{"compound": "V-Mo-W-Ni compound V₄MoWNi₂", "space_group": "No. 65", "method": "HSE06", "average DOS within approximately ±0.4 eV of the Fermi level [states/eV per atom]": 0.864, "mixing energy relative to V₂MoNi and V₂WNi in the P4/mmm structure [meV atom⁻¹]": 1.727}
{"compound": "Ti-Al compound Ti₂Al₃", "space_group": "No. 83", "method": "mBEEF", "average DOS within approximately ±0.4 eV of the Fermi level [states/eV per atom]": 0.560}
{"compound": "Hf-Cu-Zn compound Hf₃Cu₂Zn₃", "space_group": "No. 189", "system": "Fe_Cu center, 1-in-6 replacement", "method": "r²SCAN", "average DOS within approximately ±0.4 eV of the Fermi level [states/eV per atom]": 0.669}
{"compound": "strontium nickel silicide (SrNi₃Si₂)", "space_group": "No. 194", "method": "r²SCAN", "average DOS within approximately ±0.4 eV of the Fermi level [states/eV per atom]": 0.449}
{"compound": "Sc2AsSb", "space_group": "P63/mmc", "system": "neutral Sb vacancy, 32-atom cell", "method": "HSE06", "average DOS within approximately ±0.4 eV of the Fermi level [states/eV per atom]": 0.273}
{"compound": "Ti", "space_group": "No. 191", "method": "rev-vdW-DF2", "average DOS within approximately ±0.4 eV of the Fermi level [states/eV per atom]": 1.187}
{"compound": "Y-Ni-Ga-Al compound YNi₄GaAl₂", "space_group": "No. 166", "system": "neutral Ga_Ni center (13-fold site), 32-atom host supercell", "method": "PBEsol", "remark": "doubtful: the average over energy may be far from the value at the Fermi level itself, and can even change the other way", "average DOS within approximately ±0.4 eV of the Fermi level [states/eV per atom]": 0.500}
{"compound": "Os-Ru-Al compound OsRuAl₄", "space_group": "No. 26", "method": "r2SCAN+rVV10", "average DOS within approximately ±0.4 eV of the Fermi level [states/eV per atom]": 0.363}